First-principles data

Q: What does r²SCAN give for K2CaCdBiSb (space group No. 24)?
A: The formation enthalpy is -0.75 eV atom⁻¹.

Task: estimate the HSE result for LuNbO4 (space group Pban).
Answer: formation enthalpy -3.25 eV atom⁻¹

Task: estimate the HSE result for RhCu3 (space group Pmmm) (remark: doubtful: it includes the strain energy of another functional's geometry).
Answer: formation enthalpy 0.06 eV atom⁻¹

Q: What does PET-OMAD-S (machine-learned potential) give for Hg2Pb2SSeTe2 (space group No. 35)?
A: The formation enthalpy is -0.16 eV atom⁻¹.

Q: What does MS-PBEl give for PdO2F (space group C2221)?
A: The formation enthalpy is -0.39 eV atom⁻¹.

Q: What does WC give for the Sr-Y-Pb compound SrYPb4 (space group No. 119)?
A: The formation enthalpy is -0.24 eV atom⁻¹.

Q: What does r²SCAN give for ordered Ge0.75Si0.25 (space group No. 166)?
A: The formation enthalpy is 0.01 eV atom⁻¹.

Task: estimate the GGA-PBEsol result for Mg2Hg4SeS5 (space group No. 8).
Answer: formation enthalpy -0.58 eV atom⁻¹

Task: estimate the vdW-DF-cx result for Cd4HgSeTe4 (space group No. 44).
Answer: formation enthalpy -0.25 eV atom⁻¹

Task: estimate the DFT-LDA result for the rubidium lithium aluminum fluoride Rb2LiAlF6 (space group No. 164).
Answer: formation enthalpy -3.38 eV atom⁻¹

Q: What does PET-OMAD-S (machine-learned potential) give for Al2B3P5 (space group No. 44)?
A: The formation enthalpy is -0.32 eV atom⁻¹.

Q: What does PET-MAD-S 1.6 (machine-learned potential) give for HfZrTi2Ge2Si6 (space group No. 5)?
A: The formation enthalpy is -0.45 eV atom⁻¹.

Q: What does r²SCAN give for Na4AuBr2Cl (space group No. 10)?
A: The formation enthalpy is -1.48 eV atom⁻¹.

Task: estimate the r2SCAN+D3(BJ) result for Ta2CO (space group No. 156).
Answer: formation enthalpy -0.93 eV atom⁻¹

Task: estimate the HSE result for CaZnAl (space group F-43m).
Answer: formation enthalpy -0.05 eV atom⁻¹

Task: estimate the r²SCAN result for the strontium yttrium silicide SrYSi (space group No. 139).
Answer: formation enthalpy -0.53 eV atom⁻¹

Q: What does PET-OMAD-S+D3(BJ) (machine-learned potential) give for Ga2SiS (space group No. 122)?
A: The formation enthalpy is -0.29 eV atom⁻¹.

Task: estimate the GGA-PBEsol result for sodium tetrafluoroaurate(III) (space group No. 140).
Answer: formation enthalpy -1.72 eV atom⁻¹

Task: estimate the SOGGA result for BaRhAl6 (space group P4/mmm).
Answer: formation enthalpy -0.37 eV atom⁻¹

Q: What does optB88-vdW give for K2AuBr3Cl (space group No. 38) (remark: doubtful: it includes the strain energy of another functional's geometry)?
A: The formation enthalpy is -1.38 eV atom⁻¹.

Task: estimate the RPA@r2SCAN result for the Ti-Au-Ga compound TiAuGa (space group No. 216).
Answer: formation enthalpy -0.38 eV atom⁻¹

Task: estimate the DFT-LDA result for PbZn3S4 (space group I-42m) (remark: doubtful: it includes the strain energy of another functional's geometry).
Answer: formation enthalpy -0.67 eV atom⁻¹

Q: What does DFT-LDA give for TaMo2Si2C5 (space group No. 156)?
A: The formation enthalpy is 0.18 eV atom⁻¹.

Q: What does GGA-PBEsol give for the scandium copper tin sulfide ScCuSnS3 (space group No. 11)?
A: The formation enthalpy is -1.06 eV atom⁻¹.

Task: estimate the DFT-LDA result for ordered HgS0.25Te0.75 (space group No. 160) (remark: doubtful: it includes the strain energy of another functional's geometry).
Answer: formation enthalpy -0.12 eV atom⁻¹

Q: What does MS2 give for YRu2AsSi (space group No. 107)?
A: The formation enthalpy is -0.84 eV atom⁻¹.

Task: estimate the rev-vdW-DF2 result for AgCuIn2Se2S2 (space group No. 1) (remark: doubtful: it includes the strain energy of another functional's geometry).
Answer: formation enthalpy -0.45 eV atom⁻¹

Task: estimate the optB88-vdW result for the lanthanum silver arsenide LaAgAs (space group No. 194).
Answer: formation enthalpy -0.79 eV atom⁻¹

Q: What does vdW-DF3-opt1 give for Ta2Zr2GeSi (space group No. 99) (remark: doubtful: it includes the strain energy of another functional's geometry)?
A: The formation enthalpy is -0.30 eV atom⁻¹.

Task: estimate the GGA-PBEsol result for Cs2K2Na3LiTe4 (space group Fmm2).
Answer: formation enthalpy -1.00 eV atom⁻¹

Q: What does r²SCAN give for the gallium silver sulfide Ga5AgS8 (space group No. 216)?
A: The formation enthalpy is -0.66 eV atom⁻¹.

Q: What does r²SCAN give for the silver tantalum chloride AgTaCl6 (space group No. 148)?
A: The formation enthalpy is -1.36 eV atom⁻¹.